Calculated properties

Q: What does mBEEF give for PrMnTiSn2 (I-4m2) (remark: doubtful)?
A: The net magnetization is 0.86 μ_B/atom.

Q: What does r2SCAN-L give for HfFeRhTl (F-43m)?
A: The ΔHf is -0.11 eV/atom.

Task: estimate the r2SCAN result for monoclinic Sc6AsP4Bi (No. 12) (on the lattice of Y6AsP4Bi).
Answer: calculated VBM–CBM gap 0.00 eV

Q: What does r2SCAN give for tetragonal Cu6MgGe (No. 123)?
A: The cell volume per atom is 12.6 Å³/atom.